An N atom (bonded to 2 C and Hf) of intact adsorbed HfCp(NMe2)3 on bare RuAl(110) (coverage 1.00 per nm²) was studied in PBEsol ΔSCF on r2SCAN+rVV10 geometries (remark: not checked against measurements; partly dissociated, with a bond stretched by over 18%; at best metastable, as a reacted form is lower; the hole is probably overscreened in this small cell; a charge-transfer final state, so the main line may lie higher), where its core-level N 1s binding-energy shift (relative to N bonded to 2 C and Hf in gaseous HfCp(NMe2)3, after adding the adsorbate-free surface's work function) equals -0.06 eV.
the appearance of Cd⁺ from gas-phase CdO under electron impact (co-products: O + 2 e⁻) was studied in ωB97M-V//ωB97X-D3(BJ) (remark: not checked against measurements; spin-contaminated; the neutral has a lower form), where its thermochemical threshold energy at 0 K equals 9.63 eV.